Computed values

| formula | system | functional | remark | segregation energy from a substitutional site in bulk NiSi2 (negative if bound) [eV] |
|---|---|---|---|---|
| Ru substituting for Ni at the Σ5 (310)[001] symmetric tilt grain boundary in fluorite NiSi2 | substituting for Ni 0.9 Å from the boundary plane, one solute atom per 0.92 nm² | r2SCAN | not checked against measurements | 0.04 |
| S substituting for Si at the coincidence NiSi2–α-quartz interface (Si-terminated NiSi2(111), O-terminated SiO2(0001)) | substitutional solute on the Si sublattice at 2.0 Å from the interfacial plane, 0.88 nm² per solute, 7:4 supercell matching, rotation 19.1°, in-plane strain in SiO2 of 2.4% and 2.4% | r2SCAN | not checked against measurements; an idealized interface, with no sites tried inside the SiO2; the partner has distorted | -1.58 |